Computed values

r²SCAN gives a substitutional Cr impurity at the W site in a-WO (atomic ratio W:O = 25:75) (mean value for the sites sampled) (remark: the same calculation in HSE06 failed its lab check; a learned potential made the glass) a transition level ε(3-/2-) measured from the VBM of 2.12 eV and a transition level ε(4-/3-) measured from the VBM of 2.70 eV.
r2SCAN shifted to the HSE06 gap predicts that Li₂O₄Rb₂Rh in No. 12 has an index of refraction n for 589 nm light of 1.95.
r2SCAN+SOC predicts that FePd₃Pt₁₂ in No. 123 has a μ_orb of Fe (spins ∥ c) of 0.086 Bohr magnetons and an orbital contribution to the Fe magnetic moment with spins oriented along the a axis of 0.081 Bohr magnetons.
r2SCAN+rVV10 with HSE06 band edges gives a substitutional Cl impurity at the O site in L-FOSb (remark: further charges may be stable) a zero-phonon transition energy for hole capture by the q = -1 defect of 2.97 eV, a Franck–Condon relaxation energy on hole trapping by the -1 charge state of 0.94 eV, a mean energy of the phonons coupled to hole capture by a centre of charge -1 of 37 meV, an E_em (radiative h⁺ capture, initial charge -1) of 2.02 eV and a luminescence band width at room temperature for capture of a hole by the defect with charge -1 of 0.56 eV.
r2SCAN+SOC predicts that n-type conduction in S₃Sb₂ in No. 2 has a maximum PF/τ at 900 K of 20 ×10¹⁰ W/(m K² s).
r2SCAN+SOC predicts that AsCaFe₂P in No. 107 has an orbital magnetic moment of iron with spins along [1 −1 0] of 0.060 Bohr magnetons and a μ_orb of Fe (spins ∥ c) of 0.055 Bohr magnetons.
r²SCAN gives CrIrMoNi in No. 47 an asymmetry parameter of the electric field gradient at Mo of 0.06.
HSE06+SOC gives electrons in Ag3Co(CN)6 in P-31m a S (900 K, doping 1e+18 cm⁻³) of -780 μV K⁻¹, a S (900 K, doping 1e+19 cm⁻³) of -582 μV K⁻¹, a S (900 K, doping 1e+20 cm⁻³) of -385 μV K⁻¹ and a S (900 K, doping 1e+21 cm⁻³) of -195 μV K⁻¹.
r2SCAN+rVV10 with HSE06 band edges gives orthorhombic BiVO₄(010) with a tetragonal Fe₂B(001) overlayer (remark: this method failed a lab check: a barrier's change between two metals on one substrate) an electron barrier height of 0.54 eV.
r2SCAN with HSE06 band edges predicts that a substitutional Al impurity at the Zn site in minrecordite C₂CaO₆Zn (at the allowed chemical potentials that minimize its formation energy) (remark: further charges may be stable) has a charge-state 0 formation energy (E_F at the VB maximum) of 1.76 eV.
HSE06 gives a complex of the H interstitial and an Al vacancy defect in rhombohedral AlLaO₃ (remark: the host may rearrange around v_Al–H_i(+2); a level of v_Al–H_i may be missing) a magnetic moment (q = +2) of 2 Bohr magnetons.
r²SCAN gives HfMgY₂ in No. 123 a zz component of the Y electric-field-gradient tensor in its principal axis system of -3.40 ×10²¹ V/m², an asymmetry parameter of the electric field gradient at Y of 0.00, a zz component of the Mg electric-field-gradient tensor in its principal axis system of -0.33 ×10²¹ V/m², an asymmetry parameter of the electric field gradient at Mg of 0.00, a Mg quadrupolar coupling constant C_Q (absolute value) of 1.59 MHz and a highest ν_NQR(Mg) of 0.476 MHz.
HSE06+SOC gives electrons in SrPd3O4 in Pm-3n a S (300 K, doping 1e+18 cm⁻³) of -380 μV K⁻¹, a S (300 K, doping 1e+19 cm⁻³) of -206 μV K⁻¹ and a S (300 K, doping 1e+20 cm⁻³) of -66 μV K⁻¹.
r²SCAN gives AlMoV₁₄ in No. 123 a ratio of bulk modulus to shear modulus of 3.57.
r2SCAN with HSE06 band edges gives antisite O on the S sublattice in Bi₂O₂S₃Sr₂ in No. 12 (4i site, fractional coordinates 0.37, 0, 0.29, growth regime where this defect forms most readily) a formation energy ΔE_f with the Fermi level at the center of the bandgap of 1.00 eV.
r²SCAN predicts that FeNb₁₄Ta in No. 123 has a magnon energy bandwidth of 149 meV.
r²SCAN gives Pt₆ThY in No. 123 a zz component of the Th electric-field-gradient tensor in its principal axis system of 0.47 ×10²¹ V/m², a Th quadrupolar coupling constant C_Q (absolute value) of 35.4 MHz and a highest ν_NQR(Th) of 10.6 MHz.
r2SCAN+SOC gives Ti5WMn6 in Cmmm a μ_orb of W (spins ∥ c) of -0.015 Bohr magnetons and an orbital moment μ_L of W for b-axis magnetisation of -0.019 Bohr magnetons.
r2SCAN with HSE06 band edges gives the Ba self-interstitial in BaN₂Si in No. 64 (at the allowed chemical potentials that minimize its formation energy) (remark: further charges may be stable) a formation energy ΔE_f with the Fermi level at the center of the bandgap of 6.22 eV.
HSE06 gives Ba₂InO₆Pd in No. 225 a largest magnitude of the magnetisation integrated over one Pd-centred atomic sphere of 0.36 Bohr magnetons.
r2SCAN+SOC predicts that FePtV in No. 63 has an orbital moment μ_L of Fe for b-axis magnetisation of 0.064 Bohr magnetons, an orbital contribution to the Fe magnetic moment with spins oriented along the a axis of 0.047 Bohr magnetons and an orbital contribution to the Pt magnetic moment with spins oriented along the a axis of 0.027 Bohr magnetons.
r2SCAN+SOC gives MnRh₂Zn in No. 225 an orbital magnetic moment of manganese with spins along [1 1 −1] of 0.024 Bohr magnetons, an orbital magnetic moment of rhodium with spins along [1 1 −1] of -0.009 Bohr magnetons, an orbital magnetic moment of manganese with spins along [1 −1 0] of 0.026 Bohr magnetons and an orbital magnetic moment of rhodium with spins along [1 −1 0] of 0.005 Bohr magnetons.
r2SCAN and HSE06 predicts that BaN₇Si₄Yb in No. 186 has a maximum polar LO phonon wavenumber of 1057 cm-1.
HSE06 gives C on Bi's site in Sr3BiN in Pm-3m a transition level ε(0/+) measured from the VBM of 0.13 eV, a transition level ε(0/+) measured down from the CBM of 0.79 eV, a transition level ε(-/0) measured from the VBM of 0.46 eV and a transition level ε(-/0) measured down from the CBM of 0.46 eV.
r2SCAN+U gives Cu3Ir4O12 in Im-3 an Ir quadrupolar coupling constant C_Q (absolute value) of 228 MHz and a highest ν_NQR(Ir) of 114 MHz.
r2SCAN+SOC predicts that GeSSe in No. 14 has an intrinsic thermopower along the most conductive direction at 900 K of -954 μV K⁻¹, an intrinsic Seebeck coefficient along the second most conductive axis at 900 K of -221 μV K⁻¹ and an undoped Seebeck coefficient along the third-best conducting direction at 900 K of -163 μV K⁻¹.
r²SCAN gives the Mössbauer signal from 193Ir nuclei in Ir₂MoZn₂ in No. 65 an Ir quadrupole splitting of 2.20 mm/s, a zz component of the Ir electric-field-gradient tensor in its principal axis system of 14.2 ×10²¹ V/m² and an asymmetry parameter of the electric field gradient at Ir of 0.23.
r²SCAN gives K₂NiO₆Pt₃ in No. 166 a spin-wave stiffness of 140 meV Å² and an exchange stiffness A of 1.1 pJ/m.
r²SCAN gives Rh6Pt in C2/m a zz component of the Pt electric-field-gradient tensor in its principal axis system of -0.46 ×10²¹ V/m² and an asymmetry parameter of the electric field gradient at Pt of 0.43.
HSE06 gives RbTl2TmCl6 in R-3 (remark: 4f levels left out) a computed band gap with SOC of 4.80 eV and a computed min. direct gap (incl. SOC) of 4.80 eV.
r²SCAN predicts that B₂CaIrO₆ in No. 148 has a root-mean-square displacement of calcium along the c axis at 298 K of 0.075 angstrom, an rms displacement of Ca perpendicular to c at 298 K of 0.083 angstrom, a root-mean-square displacement of iridium along the c axis at 298 K of 0.066 angstrom, an rms displacement of Ir perpendicular to c at 298 K of 0.054 angstrom, a root-mean-square displacement of boron along the c axis at 298 K of 0.081 angstrom and an rms displacement of B perpendicular to c at 298 K of 0.069 angstrom.
r²SCAN predicts that Ga₅In₆Sn in No. 12 has an energy above hull (E_hull) of 86 meV/atom.